Simulation summary

r2SCAN+rVV10 gives HgS (mercury sulfide) (space group Pm-3n) a field gradient Vzz (Hg) of -14.4 ×10²¹ V/m², a field gradient's asymmetry (Hg) of 0.00, a quadrupole coupling size (Hg) of 135 MHz and a highest NQR line (Hg) of 67.5 MHz. r2SCAN+rVV10 predicts that BaIrGeBi (space group P4/nmm) has a field gradient Vzz (Ir) of 7.14 ×10²¹ V/m² and a field gradient's asymmetry (Ir) of 0.00. r2SCAN meta-GGA gives Ti4IrBi2 (space group I4/mcm) a field gradient Vzz (Ir) of -10.8 ×10²¹ V/m² and a field gradient's asymmetry (Ir) of 0.23. r2SCAN meta-GGA gives Sr3Au3Zn2 (space group Cmcm) a field gradient Vzz (Zn) of 3.17 ×10²¹ V/m², a quadrupole coupling size (Zn) of 9.36 MHz and a highest NQR line (Zn) of 2.81 MHz. r2SCAN meta-GGA gives YPd4Au2 (space group I4/mmm) a field gradient Vzz (Au) of -7.37 ×10²¹ V/m², a field gradient's asymmetry (Au) of 0.00, a quadrupole coupling size (Au) of 97.5 MHz and a highest NQR line (Au) of 48.8 MHz. r2SCAN meta-GGA predicts that RbAu2Pb2 (space group C2/m) has a field gradient Vzz (Au) of 29.9 ×10²¹ V/m² and a field gradient's asymmetry (Au) of 0.25. r2SCAN meta-GGA predicts that CaIr2Zn2B (space group P4/mmm) has a field gradient Vzz (Ir) of -24.3 ×10²¹ V/m² and a field gradient's asymmetry (Ir) of 0.66. r2SCAN meta-GGA predicts that HgGa4As4S (space group R3m) has a field gradient Vzz (Hg) of -22.2 ×10²¹ V/m², a field gradient's asymmetry (Hg) of 0.00, a quadrupole coupling size (Hg) of 208 MHz and a highest NQR line (Hg) of 104 MHz. r2SCAN meta-GGA gives Y3Au3Sb4 (space group I-43d) a field gradient Vzz (Au) of 1.32 ×10²¹ V/m², a field gradient's asymmetry (Au) of 0.00, a quadrupole coupling size (Au) of 17.4 MHz and a highest NQR line (Au) of 8.71 MHz. r2SCAN meta-GGA predicts that La4Ir2Au (space group Pnma) has a field gradient Vzz (Au) of 5.13 ×10²¹ V/m², a field gradient's asymmetry (Au) of 0.07, a quadrupole coupling size (Au) of 67.8 MHz and a highest NQR line (Au) of 33.9 MHz. r2SCAN meta-GGA predicts that W2Rh2Pt (space group C2/c) has a field gradient Vzz (Pt) of 5.82 ×10²¹ V/m² and a field gradient's asymmetry (Pt) of 0.49. r2SCAN meta-GGA gives Ca8ZnIn2 (space group C2/m) a field gradient Vzz (Zn) of 0.73 ×10²¹ V/m², a field gradient's asymmetry (Zn) of 0.92, a quadrupole coupling size (Zn) of 2.14 MHz, a highest NQR line (Zn) of 0.573 MHz and a field gradient's asymmetry (In) of 0.51. r2SCAN+U gives Tl2HgNpBr6 (space group R3) a field gradient Vzz (Hg) of -0.021 ×10²¹ V/m², a field gradient's asymmetry (Hg) of 0.00, a quadrupole coupling size (Hg) of 0.200 MHz and a highest NQR line (Hg) of 0.100 MHz. r2SCAN meta-GGA predicts that La4AuAl (space group P2_1/m) has a field gradient Vzz (Au) of 32.2 ×10²¹ V/m², a field gradient's asymmetry (Au) of 0.48, a quadrupole coupling size (Au) of 426 MHz and a highest NQR line (Au) of 221 MHz. r2SCAN meta-GGA gives YScAu (space group Pnma) a field gradient Vzz (Au) of 26.3 ×10²¹ V/m², a field gradient's asymmetry (Au) of 0.62, a quadrupole coupling size (Au) of 348 MHz and a highest NQR line (Au) of 185 MHz. r2SCAN meta-GGA gives Rb3Hg2F7 (space group I4/mmm) a field gradient Vzz (Hg) of -6.60 ×10²¹ V/m², a field gradient's asymmetry (Hg) of 0.00, a quadrupole coupling size (Hg) of 61.7 MHz and a highest NQR line (Hg) of 30.9 MHz. r2SCAN meta-GGA predicts that Y2Ni3AuGe4 (space group P-4m2) has a field gradient Vzz (Au) of -3.18 ×10²¹ V/m², a field gradient's asymmetry (Au) of 0.00, a quadrupole coupling size (Au) of 42.0 MHz and a highest NQR line (Au) of 21.0 MHz. r2SCAN meta-GGA predicts that Sc2AuC (space group P6_3/mmc) has a field gradient Vzz (Au) of 3.29 ×10²¹ V/m² and a field gradient's asymmetry (Au) of 0.00. r2SCAN meta-GGA predicts that Pt2NiGe (space group I4/mcm) has a field gradient Vzz (Pt) of -19.8 ×10²¹ V/m² and a field gradient's asymmetry (Pt) of 0.24. r2SCAN meta-GGA gives MgPd3Au2 (space group Cmmm) a field gradient Vzz (Au) of -6.62 ×10²¹ V/m² and a field gradient's asymmetry (Au) of 0.35. r2SCAN meta-GGA predicts that Pt2AgGe4 (space group C2/m) has a field gradient Vzz (Pt) of 5.14 ×10²¹ V/m² and a field gradient's asymmetry (Pt) of 0.00. r2SCAN meta-GGA predicts that BaCaAu2Ga2 (space group P-3m1) has a field gradient Vzz (Au) of 24.7 ×10²¹ V/m², a field gradient's asymmetry (Au) of 0.00, a quadrupole coupling size (Au) of 327 MHz and a highest NQR line (Au) of 163 MHz. r2SCAN+rVV10 predicts that Ag2OsBr6 (space group R-3) has a field gradient Vzz (Os) of 30.3 ×10²¹ V/m², a field gradient's asymmetry (Os) of 0.46, a quadrupole coupling size (Os) of 631 MHz and a highest NQR line (Os) of 327 MHz. r2SCAN meta-GGA predicts that Ca2AuGe3 (space group Fddd) has a field gradient Vzz (Au) of 27.0 ×10²¹ V/m², a field gradient's asymmetry (Au) of 0.01, a quadrupole coupling size (Au) of 357 MHz and a highest NQR line (Au) of 179 MHz.